First-principles data

formula  system  method  remark  result
reaction Sc(cyclo[CCHCHCHCH])(Me-amd)(Cp)* → Sc(Me-amd)(Cp)* + cyclo[CCHCHCHCH]* on Al/Sc-terminated Al3Sc(111)  Me-amd: N,N'-dimethylacetamidinate  rev-vdW-DF2  this method puts whole depositions too far uphill  reaction energy E_rxn, non-interacting separate adsorbates 0.09 eV
the reaction PH2* → PH* + H* on Al-terminated θ-CuAl2(001)  -  rev-vdW-DF2  not checked against measurements  reaction energy E_rxn, non-interacting separate adsorbates -0.42 eV
methylated a-SiO2 slab modeling SiOCH, bearing 2.8 Si-CH3 groups and 1.4 OH groups per nm²  reaction [C2H3O2]* + Ru(dmpd)2 → dmpd* + [C2H3O2]Ru(dmpd) (Ru(dmpd)2 = bis(2,4-dimethylpentadienyl)ruthenium) at a full inhibitor layer of acetic acid (bound by AcOH + OH* → C2H3O2* + H2O; 0.7 per nm²), surface cell area 1.45 nm²  optB88-vdW//r2SCAN+rVV10  not checked against measurements; one patch of a glass that a learned potential made; the by-product is still bonded; the slab may have a lower form  reaction energy from separated reactants to an intermediate with the byproduct still bound 0.78 eV
the reaction CCHCHCCHCC* → CCHCHC* + CHCC* on Mo(110)  -  r2SCAN+rVV10//rev-vdW-DF2  not checked against measurements  reaction energy E_rxn, non-interacting separate adsorbates -0.20 eV
elementary step cyclo[C(CH2CH3)(O)CCHCHCH]* → cyclo[C(CH2CH3)(O)CCCHCH]* + H* on the Ru(10-15) surface  -  r2SCAN+rVV10//rev-vdW-DF2  not checked against measurements  reaction energy E_rxn, non-interacting separate adsorbates -0.26 eV
amorphous Al2O3 with 7.2 OH/nm²  reaction SiMe2Cl2 → SiMe2Cl* + Cl* (SiMe2Cl2 = dichlorodimethylsilane), surface cell area 1.11 nm²  rev-vdW-DF2//r2SCAN+rVV10  not checked against measurements; a product has no bond to the surface, and might desorb; one patch of a glass that a learned potential made; the slab has a lower form  reaction energy from the separated reactants to the adsorbed products, with the surface annealed -1.21 eV
CH3OH* dissociation to CH2OH* + H* on F/Ir(111) with 3.9 F atoms/nm²  supercell area of 1.03 nm²  rev-vdW-DF2  not checked against measurements  reaction energy E_rxn, non-interacting separate adsorbates -0.03 eV
otherwise clean Si(001)-(2×1) surface  reaction SnH2* → SnH* + H* (decomposition of an adsorbed fragment; the group's H moves to a surface Si atom that is bonded to its site) bridging neighbouring atoms of two dimers in one row (Si and Si), 2.36 nm² supercell  rev-vdW-DF2//r2SCAN+rVV10  not checked against measurements  ΔEr to the product at the lowest-energy site found -1.10 eV
amorphous Si3N4 with 4.3 NH2 and 4.3 NH per 100 Å² of surface  reaction MoO2Br2 → MoO2Br2* (in which the surface's Si-N bond parts), surface cell area 1.16 nm²  optB88-vdW//r2SCAN+rVV10  not checked against measurements; its edge-sharing tetrahedra may be unusually reactive; one patch of a glass that a learned potential made; the slab has a lower form  reaction energy from the separated reactants to the adsorbed products, with the surface annealed -1.48 eV
I atom transfer from adsorbed SiH2I2 to the Si-terminated (112) surface of tetragonal MoSi2, leaving SiH2I*  -  RPBE//rev-vdW-DF2  not checked against measurements  reaction energy E_rxn, non-interacting separate adsorbates -1.36 eV
reaction TiN* → Ti* + N* on N/Ti-terminated TiN(100)  -  RPBE//rev-vdW-DF2  this method puts whole depositions too far uphill  reaction energy E_rxn, non-interacting separate adsorbates 3.13 eV
reaction Pt(cyclo[CCHCHCHCH])(CH3)3* → Pt(CH3)3* + cyclo[CCHCHCHCH]* on Si-terminated PtSi(011) (axes b < a < c)  -  RPBE//rev-vdW-DF2  this method puts whole depositions too far uphill  reaction energy E_rxn, non-interacting separate adsorbates -0.83 eV